Relaxed structures from a DFT study of the reaction N-H* + Ti(NMe2)4 → N-Ti(NMe2)3* + HNMe2 (first ligand exchange) on Si(100)-(2×1), with one NH2 and one H on each dimer, and every NH2 on the same side of the row

They can include metastable forms, forms that only their symmetry keeps from distorting, and reference structures, such as a clean host or a free molecule. Many lattices were held, and may come from another functional. Learned potentials proposed many of the starting structures, and made any amorphous part.

A slab (6 C, 45 H, 7 N, 56 Si and 1 Ti atoms), relaxed in r2SCAN+rVV10 with the first 32 atoms held:
115
Lattice="10.8715 0 0 0 10.8715 0 0 0 30" pbc="T T F"
H 0.806 0.806 6.005
H 6.239 0.804 6
H 1.912 1.912 6.005
H 7.35 1.914 6
H 3.524 3.524 6.005
H 8.957 3.522 6
H 4.63 4.63 6.005
H 10.068 4.632 6
H 0.804 6.239 6
H 6.242 6.242 6.005
H 7.348 7.348 6.005
H 1.914 7.35 6
H 3.522 8.957 6
H 8.959 8.959 6.005
H 4.632 10.068 6
H 10.066 10.066 6.005
Si 0 0 6.928
Si 5.436 0 6.928
Si 2.718 2.718 6.928
Si 8.154 2.718 6.928
Si 0 5.436 6.928
Si 5.436 5.436 6.928
Si 2.718 8.154 6.928
Si 8.154 8.154 6.928
Si 4.077 1.359 8.287
Si 9.513 1.359 8.287
Si 1.359 4.077 8.287
Si 6.795 4.077 8.287
Si 4.077 6.795 8.287
Si 9.513 6.795 8.287
Si 1.359 9.513 8.287
Si 6.795 9.513 8.287
Si 8.132 0.023 9.645
Si 5.458 2.698 9.642
Si 10.849 2.739 9.642
Si 8.174 5.412 9.64
Si 2.695 5.463 9.645
Si 0.026 8.13 9.641
Si 5.411 8.176 9.642
Si 2.738 10.848 9.64
Si 1.355 1.353 10.917
Si 4.08 4.083 10.919
Si 6.79 6.789 10.914
Si 9.518 9.51 10.915
Si 6.793 1.361 11.08
Si 9.512 4.077 11.075
Si 1.363 6.803 11.087
Si 4.07 9.51 11.079
Si 2.725 2.71 12.22
Si 5.438 5.437 12.249
Si 8.162 8.138 12.218
Si 0.007 10.859 12.243
Si 8.161 2.714 12.476
Si 0.006 5.431 12.471
Si 2.724 8.158 12.5
Si 5.431 10.865 12.47
Si 9.59 1.279 13.716
Si 4.006 1.434 13.715
Si 1.438 3.993 13.698
Si 6.728 4.139 13.726
Si 4.16 6.728 13.749
Si 9.456 6.871 13.715
Si 6.877 9.432 13.688
Si 1.289 9.59 13.755
Si 4.92 3.231 14.924
Si 3.196 4.939 14.943
Si 7.663 5.939 14.923
Si 10.341 8.675 14.94
Si 2.209 0.541 14.952
Si 0.478 2.243 14.969
Si 5.977 7.664 14.962
Si 8.61 10.397 14.952
H 2.656 0.186 16.335
H 5.278 2.856 16.329
H 8.039 5.576 16.332
H 10.695 8.26 16.334
H 10.078 3.501 16.381
N 7.977 0.01 16.481
N 10.796 2.783 16.529
N 2.625 5.418 16.512
N 5.742 8.177 16.622
H 5.013 8.86 16.795
H 7.426 10.195 16.982
H 8.478 0.634 17.109
H 2.128 4.719 17.053
H 3.242 5.949 17.112
H 5.705 7.455 17.331
H 1.367 9.983 17.703
H 10.565 10.553 17.689
H 0.22 5.404 17.929
H 7.084 2.435 18.045
H 8.334 3.683 18.063
C 0.587 10.452 18.319
Ti 10.738 2.309 18.397
C 7.92 2.843 18.634
N 1.009 0.867 18.837
N 8.934 1.838 18.896
H 3.059 0.427 19.026
C 0.252 5.281 19.014
H 0.335 9.751 19.132
H 7.572 0.278 19.321
N 0.318 3.884 19.377
H 1.129 5.837 19.386
H 10.23 5.768 19.44
C 2.214 0.796 19.627
H 7.505 3.256 19.568
C 8.449 0.786 19.757
H 9.223 0.034 19.924
H 2.479 1.784 20.01
H 2.095 0.111 20.482
H 8.135 1.176 20.739
C 0.265 3.685 20.814
H 0.221 2.616 21.057
H 1.158 4.095 21.31
H 10.253 4.166 21.263

A slab (6 C, 45 H, 7 N, 56 Si and 1 Ti atoms), relaxed in r2SCAN+rVV10 with the first 32 atoms held:
115
Lattice="10.8715 0 0 0 10.8715 0 0 0 30" pbc="T T F"
H 0.806 0.806 6.005
H 6.239 0.804 6
H 1.912 1.912 6.005
H 7.35 1.914 6
H 3.524 3.524 6.005
H 8.957 3.522 6
H 4.63 4.63 6.005
H 10.068 4.632 6
H 0.804 6.239 6
H 6.242 6.242 6.005
H 7.348 7.348 6.005
H 1.914 7.35 6
H 3.522 8.957 6
H 8.959 8.959 6.005
H 4.632 10.068 6
H 10.066 10.066 6.005
Si 0 0 6.928
Si 5.436 0 6.928
Si 2.718 2.718 6.928
Si 8.154 2.718 6.928
Si 0 5.436 6.928
Si 5.436 5.436 6.928
Si 2.718 8.154 6.928
Si 8.154 8.154 6.928
Si 4.077 1.359 8.287
Si 9.513 1.359 8.287
Si 1.359 4.077 8.287
Si 6.795 4.077 8.287
Si 4.077 6.795 8.287
Si 9.513 6.795 8.287
Si 1.359 9.513 8.287
Si 6.795 9.513 8.287
Si 8.13 0.023 9.644
Si 5.456 2.696 9.642
Si 10.849 2.74 9.643
Si 8.178 5.412 9.64
Si 2.694 5.46 9.644
Si 0.023 8.129 9.641
Si 5.411 8.18 9.641
Si 2.738 10.852 9.643
Si 1.359 1.361 10.923
Si 4.072 4.074 10.918
Si 6.795 6.796 10.908
Si 9.514 9.51 10.915
Si 6.794 1.362 11.081
Si 9.515 4.077 11.08
Si 1.356 6.795 11.084
Si 4.073 9.514 11.079
Si 2.716 2.719 12.245
Si 5.441 5.434 12.222
Si 8.16 8.144 12.226
Si 0.006 10.861 12.235
Si 5.434 0 12.477
Si 8.161 2.715 12.478
Si 0.009 5.423 12.484
Si 2.722 8.151 12.48
Si 9.598 1.28 13.717
Si 4.007 1.435 13.731
Si 1.444 4.004 13.745
Si 6.723 4.152 13.71
Si 4.166 6.722 13.711
Si 9.445 6.862 13.715
Si 6.876 9.438 13.703
Si 1.288 9.58 13.733
Si 2.208 0.514 14.945
Si 4.936 3.234 14.933
Si 7.641 5.948 14.924
Si 10.348 8.664 14.927
Si 0.487 2.224 14.988
Si 3.236 4.963 14.974
Si 5.948 7.67 14.953
Si 8.626 10.393 14.954
H 2.601 0.118 16.338
H 5.37 2.845 16.308
H 8.014 5.568 16.324
H 10.724 8.255 16.32
N 8.038 0.037 16.502
H 9.866 3.018 16.54
N 10.801 2.605 16.588
N 2.921 5.516 16.597
N 5.625 8.187 16.593
H 2.454 6.414 16.661
H 5.074 9.035 16.672
H 8.647 0.594 17.088
H 7.538 10.219 17.053
H 2.464 4.857 17.232
H 5.211 7.479 17.192
H 10.829 10.632 17.375
H 3.192 2.014 17.812
H 4.115 3.486 18.138
H 10.391 5.069 18.178
H 1.197 9.783 18.312
C 0.312 10.435 18.389
Ti 0.48 2.591 18.451
C 3.368 2.797 18.559
H 8.68 4.875 18.587
N 2.136 3.49 18.889
H 10.402 9.865 18.917
C 9.702 4.776 18.983
N 0.624 0.799 19.068
H 3.818 2.321 19.447
N 9.975 3.425 19.432
H 3.082 5.278 19.499
H 9.819 5.508 19.798
C 2.36 4.532 19.868
H 8.041 2.977 20.142
H 1.426 5.047 20.106
H 2.131 10.858 20.314
C 1.209 0.585 20.376
C 9.09 2.975 20.477
H 9.35 1.958 20.777
H 2.77 4.123 20.807
H 1.457 1.54 20.852
H 0.513 0.05 21.042
H 9.151 3.626 21.363

A slab (6 C, 45 H, 7 N, 56 Si and 1 Ti atoms), relaxed in r2SCAN+rVV10 with the first 32 atoms held:
115
Lattice="10.8715 0 0 0 10.8715 0 0 0 30" pbc="T T F"
H 0.806 0.806 6.006
H 6.239 0.804 6
H 1.912 1.912 6.006
H 7.35 1.914 6
H 3.524 3.524 6.006
H 8.957 3.522 6
H 4.63 4.63 6.006
H 10.068 4.632 6
H 0.804 6.239 6
H 6.242 6.242 6.006
H 7.348 7.348 6.006
H 1.914 7.35 6
H 3.522 8.957 6
H 8.959 8.959 6.006
H 4.632 10.068 6
H 10.066 10.066 6.006
Si 0 0 6.928
Si 5.436 0 6.928
Si 2.718 2.718 6.928
Si 8.154 2.718 6.928
Si 0 5.436 6.928
Si 5.436 5.436 6.928
Si 2.718 8.154 6.928
Si 8.154 8.154 6.928
Si 4.077 1.359 8.287
Si 9.513 1.359 8.287
Si 1.359 4.077 8.287
Si 6.795 4.077 8.287
Si 4.077 6.795 8.287
Si 9.513 6.795 8.287
Si 1.359 9.513 8.287
Si 6.795 9.513 8.287
Si 8.134 0.025 9.646
Si 5.463 2.695 9.642
Si 10.848 2.738 9.645
Si 8.179 5.407 9.638
Si 2.696 5.461 9.643
Si 0.023 8.135 9.643
Si 5.411 8.178 9.641
Si 2.735 10.851 9.642
Si 1.352 1.354 10.926
Si 4.081 4.077 10.913
Si 6.794 6.788 10.903
Si 9.522 9.522 10.925
Si 6.802 1.365 11.085
Si 9.508 4.07 11.082
Si 1.357 6.797 11.08
Si 4.072 9.517 11.075
Si 2.725 2.713 12.223
Si 5.447 5.43 12.23
Si 8.162 8.138 12.209
Si 0.001 0.004 12.269
Si 5.437 0.002 12.468
Si 8.164 2.711 12.503
Si 0.003 5.423 12.469
Si 2.721 8.156 12.477
Si 4.01 1.437 13.716
Si 1.444 3.997 13.705
Si 6.721 4.148 13.737
Si 4.169 6.734 13.704
Si 9.441 6.859 13.703
Si 6.88 9.432 13.679
Si 1.295 9.577 13.747
Si 9.601 1.295 13.778
Si 2.226 0.515 14.943
Si 4.911 3.237 14.939
Si 3.222 4.966 14.931
Si 7.643 5.956 14.932
Si 5.951 7.681 14.945
Si 10.342 8.654 14.92
Si 0.531 2.246 15.015
Si 8.61 10.378 14.958
H 2.67 0.162 16.33
H 5.259 2.867 16.347
H 8.028 5.604 16.337
H 10.697 8.212 16.307
N 7.971 10.816 16.503
N 0.197 2.783 16.63
H 10.802 3.77 16.618
N 2.877 5.509 16.558
H 2.388 6.395 16.619
N 5.635 8.228 16.579
H 5.086 9.079 16.643
H 7.471 10.094 17.01
H 8.483 0.557 17.131
H 2.401 4.836 17.148
H 5.227 7.534 17.197
H 10.609 10.573 17.383
H 1.302 9.797 17.638
H 8.455 3.584 17.716
H 7.179 2.37 17.873
C 0.462 10.282 18.156
C 8.004 2.865 18.406
Ti 10.841 2.148 18.468
H 2.451 3.258 18.812
H 10.841 9.524 18.787
N 0.891 0.558 18.926
N 8.99 1.903 18.869
H 7.57 3.428 19.247
H 7.578 0.397 19.338
H 2.092 4.926 19.317
H 2.791 10.688 19.456
N 0.536 3.522 19.65
C 1.94 3.865 19.571
C 8.424 0.94 19.79
C 1.883 0.235 19.92
H 9.179 0.211 20.094
H 10.728 5.389 20.366
H 2.164 1.127 20.484
H 2.454 3.685 20.529
C 10.69 4.316 20.616
H 1.507 10.356 20.633
H 8.04 1.435 20.696
H 9.643 4.011 20.654
H 0.246 4.204 21.625

A slab (6 C, 45 H, 7 N, 56 Si and 1 Ti atoms), relaxed in r2SCAN+rVV10 with the first 32 atoms held:
115
Lattice="10.8715 0 0 0 10.8715 0 0 0 30" pbc="T T F"
H 0.806 0.806 6.005
H 6.239 0.804 6
H 1.912 1.912 6.005
H 7.35 1.914 6
H 3.524 3.524 6.005
H 8.957 3.522 6
H 4.63 4.63 6.005
H 10.068 4.632 6
H 0.804 6.239 6
H 6.242 6.242 6.005
H 7.348 7.348 6.005
H 1.914 7.35 6
H 3.522 8.957 6
H 8.959 8.959 6.005
H 4.632 10.068 6
H 10.066 10.066 6.005
Si 0 0 6.928
Si 5.436 0 6.928
Si 2.718 2.718 6.928
Si 8.154 2.718 6.928
Si 0 5.436 6.928
Si 5.436 5.436 6.928
Si 2.718 8.154 6.928
Si 8.154 8.154 6.928
Si 4.077 1.359 8.287
Si 9.513 1.359 8.287
Si 1.359 4.077 8.287
Si 6.795 4.077 8.287
Si 4.077 6.795 8.287
Si 9.513 6.795 8.287
Si 1.359 9.513 8.287
Si 6.795 9.513 8.287
Si 8.129 0.02 9.644
Si 5.46 2.689 9.638
Si 10.849 2.743 9.642
Si 8.177 5.417 9.644
Si 2.692 5.459 9.639
Si 0.016 8.133 9.642
Si 5.415 8.178 9.645
Si 2.744 10.849 9.642
Si 1.363 1.361 10.914
Si 4.073 4.068 10.903
Si 6.803 6.804 10.925
Si 9.505 9.508 10.925
Si 6.79 1.352 11.082
Si 9.51 4.077 11.08
Si 1.355 6.799 11.074
Si 4.084 9.519 11.085
Si 2.727 2.712 12.234
Si 5.442 5.419 12.205
Si 0.006 10.867 12.223
Si 8.154 8.159 12.269
Si 8.157 2.703 12.471
Si 0.003 5.437 12.475
Si 2.719 8.155 12.467
Si 5.447 10.864 12.503
Si 9.598 1.277 13.709
Si 4.005 1.429 13.736
Si 1.448 4.016 13.709
Si 6.722 4.141 13.698
Si 4.161 6.712 13.674
Si 9.448 6.858 13.744
Si 1.291 9.588 13.714
Si 6.883 9.449 13.781
Si 2.195 0.515 14.937
Si 0.507 2.243 14.936
Si 4.926 3.238 14.929
Si 3.236 4.962 14.945
Si 7.624 5.934 14.915
Si 10.379 8.666 14.941
Si 5.89 7.657 14.953
Si 8.686 10.397 15.02
H 2.543 0.144 16.345
H 5.31 2.889 16.335
H 7.98 5.486 16.299
H 10.822 8.312 16.329
N 5.245 8.092 16.495
N 8.365 0.062 16.638
H 8.153 1.062 16.637
N 0.178 2.774 16.57
H 10.554 3.655 16.65
N 2.928 5.506 16.581
H 2.35 6.338 16.651
H 4.736 7.37 16.994
H 5.752 8.703 17.129
H 10.6 2.093 17.171
H 2.551 4.801 17.206
H 7.881 7.83 17.351
H 9.437 7.052 17.639
H 5.764 0.873 17.674
H 4.46 10.558 17.813
C 8.584 7.531 18.141
C 5.287 0.165 18.359
Ti 8.106 10.279 18.467
H 10.588 0.483 18.823
H 8.075 6.766 18.75
N 6.245 10.054 18.837
N 8.992 8.671 18.932
H 4.85 0.739 19.192
H 4.787 8.584 19.275
H 10.259 2.132 19.403
H 0.019 7.936 19.482
C 10.094 1.064 19.614
N 8.685 0.738 19.689
C 5.641 9.1 19.743
C 9.971 8.339 19.936
H 6.372 8.349 20.052
H 10.235 9.222 20.521
H 10.614 0.834 20.557
H 8.056 2.554 20.564
H 9.589 7.573 20.629
H 5.257 9.598 20.647
H 6.938 1.184 20.742
C 7.992 1.466 20.723
H 8.422 1.258 21.716
